Calculated properties

compound & symmetry & case & method & remark & quadrupole coupling constant of ⁶⁷Zn [MHz] & integrated spin magnetization in the atom's Voronoi volume [electrons] \\
\hline
wurtzite zinc oxide & P6$_3$mc, no. 186 & pair made of Cu incorporated on the Zn sublattice and Al incorporated on the Zn sublattice, charge +1, spin 1/2, about Cs symmetry, nucleus: Zn with 4 O at 1.96 to 1.97 Å, 3.28 Å from the atom with the most spin, mean of 2 alike & r²SCAN on HSE06 geometries & - & 2.43 & 0.000 \\
IGZO & P2/m, no. 10 & pair made of W incorporated on the In sublattice and Li incorporated on the Zn sublattice, Ga and Zn ordered in rows, charge 0, spin 1, on the In site with 6 O at a mean 2.19 Å, about C1 symmetry, nucleus: Zn with 4 O at 1.96 to 2.03 Å, 3.55 Å from the atom with the most spin & r²SCAN on HSE06 geometries & sensitive to the k-mesh & 6.75 & 0.003 \\